the aqueous cleavage of the Si-O bond of SiF3-OSi(OH)3 (a cluster model of SiO2) by HF, 1 further explicit water, etchant at 1 mol/L, associative path
functional: PBE0-D3(BJ)/SMD//B3LYP-D4
remark: this method missed its lab check; no saddle was found, so a constrained structure stands in for it
G_rel of the 3rd TS (Si-O bond-breaking step, T = 25 °C, zero at isolated reactants): 40.6 kJ/mol

the aqueous cleavage of the Sn-O bond of Sn(OH)-OSnOH (a cluster model of SnO) by HF2⁻, 3 further explicit waters, etchant at 1 mol/L, a path on which the metal first binds the new group
functional: LC-ωPBE-D3(BJ)/SMD//B3LYP-D4
remark: this method missed its lab check; no saddle was found, so a constrained structure stands in for it; includes the metal's uptake of water; the metal may hold too few waters; forms with a further bridge, which can be much lower, were left out
G_rel of the 3rd TS (Sn-O bond-breaking step, T = 25 °C, zero at isolated reactants): -86.2 kJ/mol

aqueous-phase scission of the silicon–oxygen bond in Si(OH)2F-OSiH3 (a molecular model for SiO2) by HF, 1 further explicit water, etchant at 1 mol/L, associative path
functional: ωB97M-V/SMD//B3LYP-D4
remark: this method missed its lab check; in ωB97M-V/SMD it lies below a neighboring minimum, so is no barrier from that side
G_rel of the 3rd TS (Si-O bond-breaking step, T = 25 °C, zero at isolated reactants): 32.1 kJ/mol

aqueous-phase scission of the silicon–germanium bond in SiH2(GeH3)-GeH3 (a molecular model for SiGe) by HF, 6 further explicit waters, etchant at 1 mol/L, associative path
functional: ωB97M-V/SMD//B3LYP-D4
remark: this method missed its lab check; in ωB97M-V/SMD it lies below a neighboring minimum, so is no barrier from that side
ΔG(TS3, H transfer) vs. separated reactants at 25 °C: 83.9 kJ/mol

NH3-assisted hydrolysis of the Si–N bond in the silicon nitride cluster model Si(NHSiH3)(NH2)2-NH2 in aqueous solution, 3 further explicit waters, etchant at 1 mol/L, associative path
functional: ωB97M-V/SMD//B3LYP-D4
remark: this method missed its lab check
G_rel of the 3rd TS (Si-N bond-breaking step, T = 25 °C, zero at isolated reactants): 3.7 kJ/mol
relative Gibbs energy of the post-reaction complex (25 °C, separated reactants as zero): -40.3 kJ/mol

aqueous-phase scission of the gallium–arsenic bond in Ga(OH)2(H2O)-AsH2 (a molecular model for GaAs) by HF, 4 further explicit waters, etchant at 1 mol/L, a path on which the metal first binds the new group
functional: PBE0-D3(BJ)/SMD//B3LYP-D4
remark: this method missed its lab check; in ωB97M-V/SMD it lies below a neighboring minimum, so is no barrier from that side; includes the metal's uptake of water; the metal may hold too few waters
G_rel of the 3rd TS (Ga-As bond-breaking step, T = 25 °C, zero at isolated reactants): 7.5 kJ/mol

aqueous cleavage of the Si-O bond of Si-OH at a corner of the cube Si8O12, whose other corners bear H (a cluster model of SiO2) by HF, 3 further explicit waters, etchant at 1 mol/L, associative path
functional: r2SCAN-D4/SMD//B3LYP-D4
remark: this method missed its lab check; in ωB97M-V/SMD it lies below a neighboring minimum, so is no barrier from that side
G_rel of the 3rd TS (Si-O bond-breaking step, T = 25 °C, zero at isolated reactants): 46.3 kJ/mol

the aqueous cleavage of the Si-Si bond of SiF3-Si(SiH3)(GeH3)2 (a cluster model of SiGe) by HF2⁻, 3 further explicit waters, etchant at 1 mol/L, associative path
functional: ωB97M-V/C-PCM//B3LYP-D4
remark: this method missed its lab check; the vibrations don't confirm a saddle
ΔG_TS3 relative to the separated reactants, Si-Si cleavage, 25 °C: 28.8 kJ/mol

the aqueous cleavage of the Si-O bond of Si(OH)2F-OH by water, 3 further explicit waters, in pure water, associative path
functional: r2SCAN-D4/SMD//B3LYP-D4
remark: this method missed its lab check; in ωB97M-V/SMD it lies below a neighboring minimum, so is no barrier from that side
ΔG(TS3, H transfer) vs. separated reactants at 25 °C: 30.1 kJ/mol

the aqueous cleavage of the Si-O bond of Si(OH)F2-OSiH3 (a cluster model of SiO2) by water, 1 further explicit water, in pure water, associative path
functional: r2SCAN-D4/SMD//B3LYP-D4
remark: this method missed its lab check; in ωB97M-V/SMD it lies below a neighboring minimum, so is no barrier from that side
ΔG(TS3, H transfer) vs. separated reactants at 25 °C: 44.8 kJ/mol
relative Gibbs energy of TS4 (Si-O bond breaking, 25 °C, separated reactants set to zero): 36.2 kJ/mol

cleavage of the Si-N bond in Si(NHSiH3)(NH2)2-NH2 (Si3N4 cluster model) by aqueous HF in the presence of H3PO4, 3 further explicit waters, etchant at 1 mol/L, its parts already together, associative path
functional: ωB97M-V/C-PCM//B3LYP-D4
remark: this method missed its lab check; in ωB97M-V/SMD it lies below a neighboring minimum, so is no barrier from that side
ΔG(TS3, H transfer) vs. separated reactants at 25 °C: -73.8 kJ/mol

the aqueous cleavage of the Si-N bond of Si(NHSiH3)2(NH2)-NH2 (a cluster model of silicon nitride) by HO2⁻ (keeping its O-O bond), 3 further explicit waters, etchant at 1 mol/L, associative path
functional: LC-ωPBE-D3(BJ)/SMD//B3LYP-D4
remark: this method missed its lab check; in ωB97M-V/SMD it lies below a neighboring minimum, so is no barrier from that side
G_rel of the 3rd TS (Si-N bond-breaking step, T = 25 °C, zero at isolated reactants): 21.3 kJ/mol

aqueous-phase scission of the gallium–phosphorus bond in Ga(OH)2(H2O)-PH2 (a molecular model for GaP) by HF, no further explicit waters, etchant at 1 mol/L, a path on which the metal first binds the new group
functional: ωB97M-V/C-PCM//B3LYP-D4
remark: this method missed its lab check; in ωB97M-V/SMD it lies below a neighboring minimum, so is no barrier from that side; includes the metal's uptake of water; the metal may hold too few waters
G_rel of the 3rd TS (Ga-P bond-breaking step, T = 25 °C, zero at isolated reactants): -32.5 kJ/mol

Si–O bond cleavage in Si(OH)2F-OSiH3 (a cluster model of SiO2) by HF2⁻ in aqueous solution, 2 further explicit waters, etchant at 1 mol/L, associative path
functional: DLPNO-CCSD(T)/CBS//B3LYP-D4 plus ωB97M-V/SMD solvation
remark: this method missed its lab check; no saddle was found, so a constrained structure stands in for it
G_rel of the 3rd TS (Si-O bond-breaking step, T = 25 °C, zero at isolated reactants): 32.6 kJ/mol

the aqueous cleavage of the Si-Sb bond of SiH2(OH)-SbH2 (a cluster model of antimony-doped silicon) by HF2⁻ with NH4⁺, 3 further explicit waters, etchant at 1 mol/L, its parts already together, associative path
functional: r2SCAN-D4/SMD//B3LYP-D4
remark: this method missed its lab check; in ωB97M-V/SMD it lies below a neighboring minimum, so is no barrier from that side
ΔG(TS3, H transfer) vs. separated reactants at 25 °C: 14.8 kJ/mol

Si(NH2)2(OH)-NHSiH3 + H3O⁺ acid hydrolysis reaction in water (Si–N cleavage, silicon nitride cluster model), 6 further explicit waters, etchant at 1 mol/L, associative path
functional: ωB97M-V/C-PCM//B3LYP-D4
remark: this method missed its lab check; in ωB97M-V/SMD it lies below a neighboring minimum, so is no barrier from that side
Gibbs free energy change at 25 °C from the separated reactants to the third transition state (2 H transfers): -18.8 kJ/mol
ΔG(isolated reactants → TS4 with 2 H transfers) at 25 °C: -13.0 kJ/mol

F⁻-induced Si–O bond scission in the SiO2 model cluster SiF3-OSiH3 in water, 6 further explicit waters, etchant at 1 mol/L, associative path
functional: PBE0-D3(BJ)/SMD//B3LYP-D4
remark: this method missed its lab check; in ωB97M-V/SMD it lies below a neighboring minimum, so is no barrier from that side
ΔG(TS3, H transfer) vs. separated reactants at 25 °C: -15.1 kJ/mol
ΔG‡ of TS4 (H transfer) measured from the separated reactants at 25 °C: -14.6 kJ/mol

the aqueous cleavage of the Si-Si bond of Si(OH)3-Si(SiH3)(GeH3)2 (a cluster model of SiGe) by water, 3 further explicit waters, in pure water, associative path
functional: ωB97M-V/C-PCM//B3LYP-D4
remark: this method missed its lab check; in ωB97M-V/SMD it lies below a neighboring minimum, so is no barrier from that side
ΔG(TS3, H transfer) vs. separated reactants at 25 °C: 49.2 kJ/mol

OH⁻/N(CH3)4⁺-driven aqueous cleavage of the Si-O bond in the SiO_xN_y model cluster Si(NH2)(OH)2-OSiH3, 3 further explicit waters, etchant at 1 mol/L, its parts already together, associative path
functional: ωB97M-V/C-PCM//B3LYP-D4
remark: this method missed its lab check; in ωB97M-V/SMD it lies below a neighboring minimum, so is no barrier from that side
ΔG(TS3, H transfer) vs. separated reactants at 25 °C: -7.4 kJ/mol

the aqueous cleavage of the B-O bond of BF2-OSi(OH)3 (a cluster model of borosilicate glass) by HF with H3PO4, 3 further explicit waters, etchant at 1 mol/L, its parts already together, associative path
functional: PBE0-D3(BJ)/SMD//B3LYP-D4
remark: this method missed its lab check; no saddle was found, so a constrained structure stands in for it
G_rel of the 3rd TS (B-O bond-breaking step, T = 25 °C, zero at isolated reactants): 39.8 kJ/mol

aqueous reaction of OH⁻ and N(CH3)4⁺ with Si(NHSiH3)(NH2)2-NHSiH3 (a model cluster for Si3N4) that breaks the Si–N bond, 3 further explicit waters, etchant at 1 mol/L, its parts already together, associative path
functional: ωB97M-V/C-PCM//B3LYP-D4
remark: this method missed its lab check; in ωB97M-V/SMD it lies below a neighboring minimum, so is no barrier from that side
G_rel of the 3rd TS (Si-N bond-breaking step, T = 25 °C, zero at isolated reactants): 43.0 kJ/mol

Si(NH2)(OH)2-N(SiH3)2 + HF reaction in water (Si–N bond breaking, silicon nitride cluster model), 3 further explicit waters, etchant at 1 mol/L, associative path
functional: ωB97M-V/SMD//B3LYP-D4
remark: this method missed its lab check; in ωB97M-V/SMD it lies below a neighboring minimum, so is no barrier from that side
ΔG(TS3, H transfer) vs. separated reactants at 25 °C: 36.0 kJ/mol

the aqueous cleavage of the Zn-O bond of Zn(OH)(H2O)2-OGa(OH)2(H2O) (a cluster model of an oxide of In, Ga, Zn or Sn, such as IGZO or ITO) by HF2⁻, 3 further explicit waters, etchant at 1 mol/L, a path on which the metal first binds the new group
functional: r2SCAN-D4/SMD//B3LYP-D4
remark: this method missed its lab check; in ωB97M-V/SMD it lies below a neighboring minimum, so is no barrier from that side; includes the metal's uptake of water; the metal may hold too few waters; forms with a further bridge, which can be much lower, were left out
G_rel of the 3rd TS (Zn-O bond-breaking step, T = 25 °C, zero at isolated reactants): -20.9 kJ/mol

cleavage by aqueous H3PO4 of the Mo–N bond in a MoO2(OH)-NHMoO2OH cluster modeling the oxidized surface of molybdenum nitride, 3 further explicit waters, etchant at 1 mol/L, a path on which the metal first binds the new group
functional: ωB97M-V/C-PCM//B3LYP-D4
remark: this method missed its lab check; no saddle was found, so a constrained structure stands in for it; includes the metal's uptake of water; the metal may hold too few waters; forms with a further bridge, which can be much lower, were left out
G_rel of the 3rd TS (Mo-N bond-breaking step, T = 25 °C, zero at isolated reactants): -35.9 kJ/mol

the aqueous cleavage of the Si-O bond of Si(OH)3-OSi(OH)2F (a cluster model of SiO2) by acid hydrolysis with H3O⁺, 3 further explicit waters, etchant at 1 mol/L, associative path
functional: ωB97M-V/SMD//B3LYP-D4
remark: this method missed its lab check; a structure keeps a stray imaginary mode; probably too high, as the hydronium must stay beside the bond
Gibbs free energy of TS3 (Si-O bond cleavage and H transfer) relative to the separated reactants at 25 °C: 88.9 kJ/mol

aqueous-phase scission of the aluminum–phosphorus bond in Al(OH)2(H2O)-PH2 (a molecular model for AlP) by HCl, 3 further explicit waters, etchant at 1 mol/L, its parts already together, a path on which the metal first binds the new group
functional: DLPNO-CCSD(T)/CBS//B3LYP-D4 plus ωB97M-V/SMD solvation
remark: this method missed its lab check; in ωB97M-V/SMD it lies below a neighboring minimum, so is no barrier from that side; includes the metal's uptake of water; the metal may hold too few waters
G_rel of the 3rd TS (Al-P bond-breaking step, T = 25 °C, zero at isolated reactants): -77.2 kJ/mol

the aqueous cleavage of the Ti-O bond of Ti(OH)F2-OTi(OH)3 (a cluster model of TiO2) by F⁻, 3 further explicit waters, etchant at 1 mol/L, a path on which the metal first binds the new group
functional: ωB97M-V/C-PCM//B3LYP-D4
remark: this method missed its lab check; no saddle was found, so a constrained structure stands in for it; includes the metal's uptake of water; the metal may hold too few waters; forms with a further bridge, which can be much lower, were left out
G_rel of the 3rd TS (Ti-O bond-breaking step, T = 25 °C, zero at isolated reactants): -30.0 kJ/mol

the aqueous cleavage of the Si-N bond of Si(NH2)3-NH2 (a cluster model of silicon nitride) by H3PO4, 4 further explicit waters, etchant at 1 mol/L, associative path
functional: ωB97M-V/SMD//B3LYP-D4
remark: this method missed its lab check; in ωB97M-V/SMD it lies below a neighboring minimum, so is no barrier from that side
ΔG(TS3, H transfer) vs. separated reactants at 25 °C: -70.5 kJ/mol